Relaxed structures from a DFT study of these cases:
- P on Si's site with added H near the interface of HfO2/SiO2 on Si(001)
- P on Si's site near the interface of HfO2/SiO2 on Si(001)

They can include metastable forms and reference structures, such as a clean host or a free molecule. Learned potentials proposed many of the starting structures, and made any amorphous part.

A periodic cell (H5Hf33O130PSi121, charge +2), relaxed in HSE06:
290
Lattice="10.8885 0 0 0 10.8885 0 1.0762 -0.3654 37.9438" pbc="T T T"
O 2.848 2.74 0.217
Si 9.464 9.272 0.247
Si 4.032 3.856 0.271
Si 2.001 7.067 0.343
O 8.316 8.127 0.267
Si 1.585 1.736 0.409
Si 4.099 9.417 0.406
Si 7.506 1.8 0.546
Si 7.199 6.978 0.483
Si 9.159 3.586 0.589
Si 0.24 8.152 1.531
Si 2.822 0.069 1.615
Si 5.672 2.782 1.641
Si 8.489 0.03 1.698
Si 3.029 5.478 1.688
Si 5.631 8.214 1.72
Si 0.072 2.767 1.826
Si 8.306 5.392 1.796
Si 4.274 1.39 2.971
Si 1.521 4.189 3.004
Si 9.78 6.808 2.994
Si 1.525 9.539 2.982
Si 7.031 9.588 3.026
Si 6.934 4.088 3.139
Si 4.333 6.824 3.096
Si 9.781 1.3 3.182
Si 2.85 2.742 4.299
Si 5.62 0.019 4.38
Si 8.363 2.718 4.429
Si 0.215 5.498 4.431
Si 2.91 8.201 4.364
Si 8.396 8.188 4.358
Si 5.696 5.513 4.48
Si 0.26 10.843 4.479
Si 4.055 4.308 5.581
Si 7.033 1.316 5.746
Si 1.6 1.384 5.782
Si 9.744 4.096 5.763
Si 7.066 6.848 5.815
Si 1.546 6.897 5.768
Si 4.269 9.537 5.761
Si 9.741 9.502 5.781
H 4.675 3.181 6.508
Si 2.955 0.026 7.145
Si 8.381 -0.027 7.116
Si 0.215 2.736 7.121
Si 8.421 5.465 7.146
Si 5.657 8.199 7.144
Si 2.859 5.541 7.165
Si 11.078 8.175 7.162
Si 5.85 2.518 7.349
Si 9.723 1.361 8.477
Si 1.565 4.104 8.51
Si 7.036 4.142 8.519
P 4.298 6.822 8.486
Si 9.756 6.808 8.543
Si 1.578 9.531 8.478
Si 7.036 9.536 8.529
Si 4.3 1.31 8.597
Si 11.066 -0.026 9.832
Si 5.716 -0.008 9.917
Si 8.358 2.705 9.87
Si 2.96 2.781 9.852
Si 11.098 5.433 9.891
Si 5.628 5.467 9.871
Si 2.96 8.177 9.852
Si 8.385 8.171 9.886
Si 1.56 1.374 11.078
Si 9.691 4.08 11.211
Si 1.596 6.8 11.211
Si 6.985 6.836 11.226
Si 4.373 9.503 11.221
Si 7.036 1.36 11.305
Si 4.3 4.112 11.283
Si 9.715 9.54 11.271
Si 2.963 0.067 12.393
Si 11.063 2.645 12.442
Si 8.323 5.447 12.57
Si 2.966 5.521 12.623
Si 11.122 8.172 12.565
Si 8.338 -0.044 12.705
Si 5.682 2.735 12.657
Si 5.687 8.17 12.663
Si 1.528 4.04 13.709
Si 1.671 9.598 13.745
Si 4.275 1.305 13.915
Si 9.787 1.316 13.935
Si 9.727 6.814 13.907
Si 7.006 4.117 14.037
Si 4.255 6.917 14.069
Si 7.012 9.48 14.166
Si 2.624 2.517 15.066
Si 10.927 5.183 15.061
Si 0.558 0.172 15.166
Si 8.719 2.954 15.194
Si 3.283 8.78 15.228
Si 5.101 10.406 15.233
Si 5.85 5.761 15.331
Si 8.255 7.845 15.468
O 1.569 1.382 15.561
O 9.831 4.083 15.625
O 7.072 6.762 15.719
H 0.824 5.823 16.133
O 3.04 3.333 16.391
O 8.172 2.175 16.505
H 5.382 -0.033 16.623
O 11.211 10.237 16.55
O 5.111 5.424 16.724
O 2.498 8.663 16.675
O 8.93 8.091 16.932
Si 1.293 9.365 17.548
O 6.473 3.558 17.828
Si 7.851 2.723 18.008
Si 2.576 3.388 17.954
O 10.041 5.919 17.961
O 1.061 3.997 18.05
Si 5.315 4.644 18.129
Si 9.797 7.502 18.2
O 11.236 8.24 18.201
O 2.653 1.899 18.537
O 9.218 3.488 18.452
O 3.824 4.205 18.61
Si 10.495 4.504 18.645
O 1.974 10.274 18.682
O 7.425 1.526 18.967
O 5.954 5.556 19.289
Si 2.064 0.775 19.529
O 9.017 7.752 19.611
O 11.448 1.275 19.881
O 6.655 10.087 19.963
O 10.705 4.745 20.205
Si 7.521 0.554 20.251
O 9.121 0.281 20.404
Si 6.382 5.197 20.818
O 2.938 0.611 20.859
Si 10.377 1.044 21.047
O 7.82 4.535 21.076
Si 9.195 8.001 21.217
Hf 5.989 8.818 21.308
O 5.27 4.176 21.436
O 6.377 6.676 21.494
O 7.076 1.211 21.642
O 10.366 8.956 21.576
O 3.245 5.776 21.665
Hf 9.706 4.477 21.836
O 10.025 2.43 21.881
O 4.145 8.244 21.858
O 7.854 8.579 22.028
O 9.307 6.588 22.055
O 1.553 7.72 22.143
O 2.849 3.166 22.172
Si 3.881 4.389 22.2
O 11.017 0.288 22.327
Si 3.013 7.208 22.365
O 5.399 10.283 22.578
Hf 3.138 1.056 22.786
O 11.273 4.823 23.143
Hf 0.692 9.249 23.118
Hf 7.574 6.659 23.327
O 2.585 9.977 23.272
Hf 6.574 0.865 23.535
O 4.889 1.961 23.578
O 1.574 1.835 23.711
O 6.466 5.034 23.823
Hf 10.428 1.558 23.947
O 3.834 4.623 23.851
O 8.85 4.883 23.933
O 8.399 2.006 23.999
O 3.346 7.235 24.037
O 5.875 7.634 24.032
Hf 4.433 9.216 24.129
Hf 1.837 3.847 24.174
Hf 10.421 6.049 24.728
O 11.456 7.844 24.651
O 10.635 10.629 24.729
O 8.726 7.457 24.779
O 6.21 10.173 24.895
Hf 7.493 3.628 25.014
Hf 5.036 5.941 24.987
O 3.702 0.352 25.058
O 10.997 3.083 25.253
O 6.57 1.696 25.531
O 1.37 5.501 25.452
Hf 4.532 2.212 25.709
O 2.705 3.023 25.888
O 5.578 4.029 25.928
Hf 2.148 7.334 26.005
O 3.701 8.793 26.023
O 6.691 6.287 26.325
O 3.748 6.046 26.506
O 8.604 9.782 26.516
O 9.779 6.008 26.603
Hf 6.822 -0.233 26.755
Hf 8.295 7.597 26.779
Hf 10.521 10.446 26.782
O 1.449 0.791 26.858
O 7.977 3.769 26.911
O 1.272 9.136 26.867
Hf 3.012 10.49 26.905
O 9.923 1.474 27.04
Hf 0.927 2.728 27.152
O 4.68 0.916 27.346
O 6.507 8.833 27.563
Hf 6.501 4.934 27.893
O 9.969 7.943 28.018
O 1.926 6.91 28.062
O 7.251 1.151 28.184
O 10.377 3.926 28.206
O 2.233 3.796 28.32
Hf 8.862 2.511 28.375
O 4.899 3.69 28.465
Hf 3.367 5.483 28.485
O 8.018 6.185 28.545
Hf 9.95 5.872 28.736
O 5.207 6.41 28.845
O 2.764 9.724 28.864
O 10.615 10.34 28.866
Hf 0.826 8.525 28.965
Hf 5.584 1.892 29.193
O 0.913 1.88 29.366
O 7.286 3.476 29.41
Hf 5.767 8.344 29.387
O 5.389 10.487 29.641
O 3.724 1.517 29.909
O 11.052 6.954 30.116
Hf 2.35 2.981 30.198
O 9.252 1.877 30.27
O 2.885 5.122 30.376
O 7.374 8.228 30.382
Hf 3.595 10.373 30.512
Hf 10.883 0.497 30.574
O 9.533 4.646 30.775
O 4.411 8.491 30.901
O 0.909 9.371 30.878
O 5.855 2.49 31.249
Hf 7.92 3.245 31.388
O 1.938 0.858 31.612
O 1.067 3.698 31.671
Si 7.712 8.424 31.944
Si 10.585 4.501 31.977
O 3.514 3.404 32.061
O 7.075 4.923 32.107
Hf 11.156 7.87 32.116
O 9.17 7.866 32.214
O 9.881 0.102 32.28
O 2.398 7.226 32.264
O 7.459 9.967 32.331
Hf 2.516 5.201 32.443
Si 4.825 2.604 32.507
O 11.241 5.823 32.618
O 7.826 1.728 32.66
O 3.216 9.853 32.706
O 6.512 7.6 32.767
Si 8.415 0.26 32.922
O 4.24 1.141 32.914
Hf 4.062 7.968 32.943
Si 2.738 0.482 32.992
O 4.734 5.964 32.959
O 9.798 3.596 33.109
Si 6.381 5.952 33.097
O 5.424 3.314 33.855
O 11.197 8.704 33.936
O 1.92 0.788 34.321
O 2.432 5.218 34.422
O 7.187 5.853 34.523
O 8.274 0.071 34.554
Si 9.995 3.441 34.749
O 3.427 7.64 34.826
O 11.514 2.889 35.133
O 8.814 2.507 35.305
O 9.63 4.904 35.327
O 9.27 7.459 35.286
Si 1.957 1.951 35.446
O 3.49 2.525 35.383
Si 5.111 2.786 35.365
Si 2.454 6.476 35.42
Si 10.766 8.132 35.357
Si 7.819 1.247 35.548
O 6.209 1.578 35.537
Si 8.486 6.059 35.473
O 11.846 7.006 35.777
O 5.432 3.785 36.632
O 10.792 9.22 36.614
O 1.869 1.251 36.92
O 2.889 5.906 36.9
O 7.861 6.003 36.987
O 8.134 0.781 37.069
H 5.826 9.63 37.149
H 10.741 3.669 37.225
O 4.076 7.93 37.915

A periodic cell (H5Hf33O130PSi121, charge +1, net moment 1 μB), relaxed in HSE06:
290
Lattice="10.8885 0 0 0 10.8885 0 1.0762 -0.3654 37.9438" pbc="T T T"
O 2.844 2.751 0.179
O 8.298 8.137 0.23
Si 9.447 9.283 0.248
Si 4.023 3.874 0.274
Si 1.583 1.75 0.413
Si 1.986 7.074 0.36
Si 4.086 9.421 0.418
Si 7.181 6.991 0.481
Si 7.499 1.815 0.563
Si 9.167 3.592 0.611
Si 0.22 8.165 1.532
Si 2.815 0.085 1.618
Si 5.664 2.809 1.641
Si 8.477 0.035 1.703
Si 3.014 5.485 1.7
Si 5.617 8.217 1.729
Si 8.283 5.402 1.785
Si 0.089 2.777 1.85
Si 4.258 1.425 2.966
Si 9.748 6.817 2.979
Si 1.507 9.555 2.977
Si 7.017 9.595 3.028
Si 1.547 4.184 3.052
Si 4.327 6.823 3.106
Si 9.771 1.308 3.185
Si 6.918 4.116 3.151
Si 5.624 0.073 4.346
Si 2.894 8.212 4.348
Si 8.341 2.719 4.431
Si 2.913 2.78 4.374
Si 0.174 5.502 4.402
Si 8.373 8.188 4.363
Si 0.244 -0.036 4.483
Si 5.63 5.487 4.51
Si 1.511 6.885 5.718
Si 4.251 9.605 5.697
Si 1.594 1.399 5.769
Si 6.969 1.38 5.771
Si 4.26 4.115 5.804
Si 9.722 4.107 5.763
Si 7.032 6.832 5.801
Si 9.713 9.515 5.778
Si 2.94 0.048 7.136
Si 8.346 0.003 7.101
Si 0.214 2.749 7.119
Si 5.63 2.739 7.139
Si 2.83 5.503 7.057
Si 11.067 8.174 7.142
Si 5.639 8.279 7.053
Si 8.387 5.458 7.162
P 4.031 7.09 8.206
Si 9.735 1.347 8.469
Si 4.316 1.378 8.514
Si 7.07 4.013 8.487
Si 1.573 4.128 8.505
Si 9.748 6.806 8.527
Si 7.019 9.543 8.513
Si 1.536 9.566 8.454
H 4.929 6.13 9.128
Si 11.056 -0.022 9.826
Si 2.971 2.776 9.835
Si 2.897 8.243 9.819
Si 5.701 0.033 9.862
Si 8.391 2.664 9.863
Si 11.092 5.436 9.88
Si 8.375 8.161 9.87
Si 5.901 5.185 10.101
Si 1.582 1.361 11.066
Si 9.707 4.062 11.204
Si 1.617 6.785 11.187
Si 4.39 9.508 11.171
Si 7.049 1.333 11.294
Si 4.331 4.01 11.345
Si 7.068 6.804 11.284
Si 9.721 9.516 11.26
Si 2.991 0.052 12.384
Si 11.086 2.63 12.431
Si 8.4 5.434 12.621
Si 2.999 5.497 12.598
Si 5.694 8.152 12.631
Si 11.147 8.153 12.557
Si 8.347 -0.07 12.695
Si 5.707 2.661 12.711
Si 1.56 4.018 13.695
Si 1.694 9.585 13.734
Si 9.8 1.3 13.918
Si 9.798 6.797 13.95
Si 4.299 1.246 13.953
Si 7.038 4.093 14.043
Si 4.273 6.895 14.049
Si 7.022 9.449 14.151
Si 0.572 0.158 15.149
Si 2.643 2.49 15.06
Si 10.987 5.151 15.082
Si 8.755 2.94 15.194
Si 3.292 8.743 15.222
Si 5.875 5.743 15.313
Si 5.117 10.345 15.255
Si 8.276 7.825 15.459
O 1.568 1.376 15.569
O 9.878 4.056 15.645
O 7.098 6.737 15.723
H 0.896 5.749 16.17
O 3.047 3.315 16.391
O 8.207 2.163 16.514
O 11.223 10.223 16.54
H 5.399 -0.113 16.652
O 5.128 5.413 16.714
O 2.5 8.631 16.675
O 8.927 8.086 16.941
Si 1.301 9.351 17.533
O 6.491 3.549 17.835
Si 2.591 3.375 17.949
Si 7.87 2.716 18.004
O 10.055 5.914 17.968
O 1.076 3.984 18.073
Si 5.329 4.636 18.114
Si 9.803 7.499 18.195
O 11.239 8.24 18.21
O 2.668 1.891 18.547
O 9.229 3.484 18.473
O 3.84 4.194 18.606
Si 10.508 4.5 18.646
O 1.982 10.261 18.674
O 7.442 1.521 18.971
O 5.96 5.547 19.285
Si 2.069 0.759 19.519
O 9.025 7.743 19.616
O 0.564 1.26 19.878
O 6.66 10.084 19.968
O 10.712 4.747 20.211
Si 7.528 0.552 20.252
O 9.125 0.271 20.42
Si 6.38 5.191 20.813
O 2.935 0.598 20.86
Si 10.386 1.037 21.046
O 7.819 4.535 21.088
Si 9.198 7.993 21.217
Hf 5.99 8.812 21.303
O 5.269 4.172 21.437
O 6.372 6.67 21.493
O 7.077 1.209 21.642
O 10.36 8.954 21.592
O 3.243 5.774 21.668
Hf 9.709 4.473 21.831
O 10.031 2.424 21.881
O 4.145 8.242 21.863
O 7.852 8.568 22.027
O 9.312 6.583 22.062
O 1.552 7.719 22.146
O 2.847 3.163 22.171
Si 3.879 4.385 22.198
O 11.03 0.287 22.329
Si 3.013 7.206 22.367
O 5.405 10.276 22.578
Hf 3.134 1.053 22.78
O 11.272 4.819 23.147
Hf 0.693 9.247 23.122
Hf 7.573 6.652 23.323
O 2.587 9.974 23.276
Hf 6.574 0.862 23.532
O 4.888 1.955 23.574
O 1.577 1.834 23.715
O 6.464 5.029 23.824
Hf 10.43 1.557 23.946
O 3.832 4.618 23.851
O 8.849 4.881 23.939
O 8.4 2.004 24
O 3.346 7.231 24.039
O 5.874 7.628 24.033
Hf 4.435 9.212 24.128
Hf 1.836 3.845 24.177
Hf 10.418 6.048 24.729
O 11.455 7.844 24.655
O 10.633 10.629 24.731
O 8.721 7.455 24.779
O 6.21 10.171 24.896
Hf 7.492 3.625 25.014
Hf 5.035 5.938 24.988
O 3.702 0.351 25.06
O 10.997 3.079 25.256
O 6.569 1.695 25.528
O 1.368 5.5 25.454
Hf 4.53 2.209 25.707
O 2.705 3.022 25.892
O 5.576 4.027 25.929
Hf 2.147 7.333 26.008
O 3.699 8.792 26.023
O 6.687 6.288 26.327
O 3.746 6.045 26.507
O 8.601 9.783 26.517
O 9.778 6.012 26.604
Hf 6.82 -0.229 26.757
Hf 8.293 7.598 26.78
Hf 10.519 10.446 26.785
O 1.448 0.791 26.858
O 7.975 3.771 26.91
O 1.271 9.137 26.868
Hf 3.01 10.489 26.907
O 9.92 1.473 27.043
Hf 0.926 2.728 27.159
O 4.68 0.917 27.345
O 6.5 8.839 27.563
Hf 6.5 4.937 27.895
O 9.967 7.948 28.017
O 1.929 6.915 28.063
O 7.249 1.155 28.184
O 10.375 3.929 28.203
O 2.231 3.8 28.321
Hf 8.861 2.514 28.378
O 4.897 3.697 28.467
Hf 3.368 5.484 28.49
O 8.017 6.19 28.544
Hf 9.948 5.875 28.741
O 5.207 6.415 28.846
O 2.763 9.73 28.867
O 10.612 10.343 28.867
Hf 0.824 8.528 28.97
Hf 5.582 1.897 29.198
O 0.91 1.884 29.363
O 7.285 3.481 29.409
Hf 5.759 8.352 29.39
O 5.388 10.5 29.646
O 3.718 1.525 29.904
O 11.053 6.956 30.112
Hf 2.344 2.988 30.203
O 9.253 1.884 30.269
O 2.882 5.125 30.376
O 7.368 8.238 30.379
Hf 3.592 10.382 30.518
Hf 10.88 0.501 30.579
O 9.532 4.658 30.766
O 4.405 8.501 30.9
O 0.903 9.376 30.878
O 5.847 2.501 31.246
Hf 7.917 3.255 31.393
O 1.933 0.865 31.609
O 1.058 3.704 31.67
Si 7.707 8.428 31.942
Si 10.578 4.511 31.976
O 3.506 3.407 32.062
O 7.064 4.934 32.093
Hf 11.154 7.879 32.127
O 9.166 7.867 32.201
O 9.874 0.11 32.279
O 2.394 7.231 32.261
O 7.458 9.971 32.332
Si 4.82 2.611 32.509
Hf 2.512 5.206 32.453
O 7.816 1.73 32.645
O 11.237 5.83 32.616
O 3.205 9.858 32.702
O 6.504 7.606 32.76
Si 8.408 0.266 32.927
O 4.237 1.14 32.896
Si 2.731 0.49 32.994
O 4.727 5.971 32.953
Hf 4.054 7.974 32.952
O 9.78 3.61 33.099
Si 6.374 5.958 33.094
O 5.42 3.319 33.852
O 11.183 8.721 33.931
O 1.912 0.797 34.318
O 2.431 5.231 34.422
O 7.183 5.856 34.511
O 8.262 0.086 34.555
Si 9.985 3.453 34.748
O 3.417 7.647 34.821
O 11.505 2.899 35.112
O 8.798 2.52 35.284
O 9.622 4.918 35.316
O 9.257 7.47 35.262
Si 1.948 1.962 35.449
O 3.48 2.537 35.358
Si 5.103 2.8 35.372
Si 2.443 6.485 35.43
Si 10.751 8.147 35.358
O 6.199 1.589 35.532
Si 8.475 6.071 35.474
Si 7.81 1.26 35.559
O 11.83 7.013 35.751
O 5.421 3.806 36.624
O 10.783 9.231 36.607
O 1.859 1.269 36.917
O 2.871 5.922 36.904
O 7.842 6.02 36.974
O 8.138 0.802 37.07
H 10.736 3.655 37.233
H 5.808 9.626 37.152
O 4.063 7.934 37.914

A periodic cell (H5Hf33O130PSi121), relaxed in HSE06:
290
Lattice="10.8885 0 0 0 10.8885 0 1.0762 -0.3654 37.9438" pbc="T T T"
O 2.869 2.733 0.166
O 8.326 8.119 0.22
Si 4.045 3.857 0.294
Si 9.471 9.27 0.269
Si 1.608 1.737 0.431
Si 2.01 7.065 0.381
Si 4.109 9.405 0.438
Si 7.212 6.976 0.505
Si 7.519 1.804 0.585
Si 9.188 3.581 0.631
Si 2.838 0.069 1.638
Si 0.245 8.154 1.556
Si 8.496 0.021 1.718
Si 5.684 2.791 1.666
Si 3.039 5.473 1.715
Si 5.641 8.198 1.744
Si 8.32 5.394 1.814
Si 0.116 2.769 1.864
Si 4.282 1.399 2.996
Si 9.793 6.802 3.019
Si 1.533 9.542 3.005
Si 7.043 9.573 3.044
Si 1.577 4.171 3.071
Si 4.348 6.812 3.128
Si 9.794 1.298 3.195
Si 6.938 4.11 3.168
Si 5.646 0.032 4.372
Si 8.36 2.707 4.439
Si 2.943 2.772 4.395
Si 0.239 5.497 4.447
Si 2.913 8.195 4.381
Si 8.399 8.173 4.385
Si 0.265 -0.042 4.5
Si 5.65 5.476 4.531
Si 4.272 9.569 5.742
Si 1.615 1.393 5.786
Si 6.988 1.357 5.774
Si 4.284 4.105 5.831
Si 9.749 4.098 5.761
Si 7.05 6.83 5.825
Si 1.59 6.855 5.799
Si 9.742 9.504 5.795
Si 8.368 -0.003 7.103
Si 0.23 2.749 7.129
Si 5.667 2.73 7.137
Si 5.649 8.241 7.124
Si 2.962 0.045 7.155
Si 8.419 5.446 7.157
Si 2.952 5.5 7.176
Si 0.205 8.162 7.157
Si 4.325 1.4 8.525
Si 9.74 1.35 8.468
Si 7.076 4.036 8.473
Si 1.579 4.128 8.515
Si 9.743 6.818 8.535
P 4.266 6.93 8.45
Si 1.569 9.546 8.468
Si 7.036 9.554 8.516
H 4.466 4.446 8.627
Si 5.448 5.25 9.645
Si 11.048 -0.046 9.821
Si 2.95 8.222 9.828
Si 5.697 0.037 9.861
Si 8.387 2.683 9.85
Si 2.95 2.774 9.853
Si 11.088 5.442 9.877
Si 8.326 8.136 9.881
Si 1.549 1.359 11.058
Si 6.852 6.724 11.086
Si 9.685 4.078 11.194
Si 1.61 6.802 11.187
Si 4.374 9.533 11.188
Si 9.688 9.506 11.241
Si 7.039 1.354 11.282
Si 4.3 4.053 11.319
Si 2.955 0.064 12.383
Si 11.059 2.641 12.422
Si 8.269 5.455 12.494
Si 11.114 8.158 12.541
Si 2.97 5.502 12.605
Si 5.687 8.14 12.586
Si 8.331 -0.062 12.678
Si 5.684 2.701 12.671
Si 1.524 4.031 13.694
Si 1.661 9.587 13.73
Si 4.275 1.281 13.916
Si 9.777 1.31 13.912
Si 9.693 6.79 13.854
Si 7.011 4.116 14.006
Si 4.256 6.914 14.031
Si 6.995 9.45 14.118
Si 2.622 2.505 15.044
Si 10.903 5.173 15.018
Si 0.555 0.175 15.141
Si 8.717 2.959 15.164
Si 3.277 8.759 15.202
Si 5.094 10.369 15.212
Si 5.854 5.757 15.293
Si 8.243 7.83 15.426
O 1.561 1.383 15.573
O 9.83 4.074 15.645
O 7.067 6.751 15.741
H 0.781 5.838 16.096
O 3.045 3.316 16.386
O 8.162 2.19 16.495
O 11.208 10.246 16.545
H 5.382 -0.091 16.61
O 5.12 5.402 16.704
O 2.496 8.652 16.673
O 8.925 8.085 16.909
Si 1.291 9.365 17.517
Si 2.579 3.387 17.932
O 6.467 3.545 17.885
Si 7.856 2.721 17.99
O 10.037 5.924 17.98
O 1.063 3.994 18.055
Si 5.309 4.646 18.108
Si 9.792 7.513 18.168
O 11.228 8.253 18.202
O 9.216 3.486 18.467
O 2.654 1.909 18.554
O 3.819 4.21 18.607
Si 10.496 4.502 18.625
O 1.967 10.267 18.678
O 7.46 1.511 18.959
O 5.934 5.565 19.285
Si 2.056 0.768 19.509
O 9.019 7.764 19.603
O 11.44 1.267 19.882
O 6.654 10.091 19.971
Si 7.523 0.559 20.247
O 10.706 4.733 20.199
O 9.115 0.266 20.446
Si 6.372 5.196 20.801
O 2.922 0.607 20.857
Si 10.381 1.039 21.051
O 7.812 4.544 21.087
Si 9.195 7.997 21.203
Hf 5.99 8.81 21.293
O 5.267 4.174 21.439
O 6.363 6.67 21.496
O 7.062 1.223 21.635
O 10.355 8.953 21.604
O 3.243 5.78 21.672
Hf 9.708 4.476 21.815
O 10.027 2.424 21.891
O 4.146 8.248 21.881
O 7.848 8.566 22.021
O 9.309 6.585 22.051
O 2.842 3.17 22.175
Si 3.878 4.39 22.198
O 1.552 7.722 22.153
O 11.032 0.29 22.334
Si 3.012 7.208 22.374
O 5.412 10.272 22.576
Hf 3.127 1.056 22.769
O 11.269 4.82 23.146
Hf 0.691 9.251 23.125
Hf 7.572 6.648 23.315
O 2.588 9.98 23.28
Hf 6.572 0.865 23.524
O 4.882 1.951 23.572
O 1.577 1.837 23.718
O 6.464 5.027 23.828
Hf 10.429 1.562 23.947
O 3.833 4.621 23.852
O 8.848 4.883 23.94
O 8.399 2.002 24.002
O 3.344 7.231 24.046
O 5.876 7.625 24.041
Hf 4.438 9.212 24.126
Hf 1.836 3.847 24.175
Hf 10.418 6.05 24.726
O 11.454 7.847 24.66
O 10.635 10.632 24.735
O 8.719 7.454 24.776
O 6.214 10.172 24.895
Hf 7.493 3.626 25.016
Hf 5.037 5.937 24.992
O 3.706 0.347 25.07
O 10.998 3.08 25.259
O 6.567 1.696 25.526
O 1.368 5.502 25.453
Hf 4.53 2.205 25.706
O 2.706 3.024 25.892
O 5.578 4.025 25.934
Hf 2.15 7.333 26.01
O 3.703 8.79 26.026
O 6.691 6.288 26.332
O 3.748 6.043 26.51
O 8.606 9.783 26.519
O 9.78 6.014 26.603
Hf 6.824 -0.227 26.754
Hf 8.297 7.596 26.778
Hf 10.525 10.446 26.79
O 1.455 0.79 26.863
O 7.979 3.77 26.912
O 1.277 9.137 26.874
Hf 3.017 10.486 26.913
O 9.927 1.473 27.049
Hf 0.933 2.728 27.161
O 4.687 0.917 27.349
O 6.503 8.843 27.566
Hf 6.506 4.936 27.9
O 9.972 7.948 28.019
O 1.934 6.914 28.066
O 7.256 1.157 28.183
O 10.382 3.931 28.203
O 2.238 3.801 28.323
Hf 8.868 2.515 28.383
O 4.905 3.699 28.475
Hf 3.374 5.485 28.495
O 8.023 6.19 28.547
Hf 9.955 5.876 28.745
O 5.213 6.417 28.849
O 2.772 9.729 28.876
O 10.62 10.343 28.871
Hf 0.829 8.527 28.976
Hf 5.591 1.896 29.205
O 0.919 1.885 29.366
O 7.295 3.482 29.414
Hf 5.768 8.354 29.395
O 5.399 10.503 29.654
O 3.726 1.524 29.904
O 11.061 6.953 30.113
Hf 2.354 2.988 30.207
O 9.263 1.882 30.27
O 2.891 5.122 30.38
O 7.376 8.236 30.384
Hf 3.603 10.383 30.528
Hf 10.89 0.5 30.585
O 9.545 4.655 30.769
O 4.417 8.502 30.904
O 0.907 9.373 30.884
O 5.856 2.503 31.25
Hf 7.928 3.254 31.403
O 1.942 0.861 31.612
O 1.07 3.7 31.674
Si 7.719 8.424 31.949
Si 10.589 4.507 31.981
O 3.518 3.405 32.065
O 7.079 4.933 32.103
Hf 11.166 7.878 32.142
O 9.178 7.862 32.199
O 9.884 0.111 32.282
O 2.407 7.227 32.264
O 7.472 9.967 32.337
Si 4.831 2.608 32.518
Hf 2.524 5.202 32.465
O 7.825 1.723 32.641
O 11.25 5.827 32.618
O 3.212 9.854 32.704
O 6.518 7.603 32.768
Si 8.419 0.264 32.937
O 4.247 1.132 32.886
Si 2.74 0.486 33
O 4.742 5.969 32.959
Hf 4.065 7.97 32.965
O 9.792 3.603 33.1
Si 6.389 5.955 33.109
O 5.432 3.311 33.86
O 11.187 8.719 33.939
O 1.925 0.792 34.324
O 2.45 5.229 34.427
O 7.196 5.854 34.524
O 8.275 0.084 34.56
Si 10 3.446 34.757
O 3.427 7.643 34.823
O 11.521 2.89 35.11
O 8.807 2.515 35.278
O 9.639 4.915 35.311
O 9.268 7.465 35.264
O 3.494 2.53 35.352
Si 5.118 2.793 35.388
Si 2.457 6.479 35.446
Si 10.76 8.144 35.373
O 6.213 1.577 35.53
Si 1.964 1.953 35.464
Si 8.491 6.065 35.493
Si 7.825 1.254 35.575
O 11.839 7 35.74
O 5.442 3.795 36.634
O 10.807 9.221 36.619
O 1.881 1.258 36.925
O 2.883 5.92 36.913
O 7.87 6.002 36.991
O 8.159 0.803 37.079
H 10.737 3.635 37.242
H 5.828 9.611 37.169
O 4.089 7.918 37.916
